Simulation summary

1. Cl-passivated Si(001)-(2×1), reaction SiH4(g) + Cl* → H* + SiH3Cl(g) (exchange with a surface group; the two bonds swap partners) at a surface Si atom, 2.36 nm² surface cell: r2SCAN+rVV10 (remark: not checked against measurements) precursor-state adsorption energy before reaction (negative = bound) -0.13 eV, energy of reaction between isolated reactants and isolated products -0.01 eV, energy of the adsorbed products relative to the separated reactants, before desorption 0.07 eV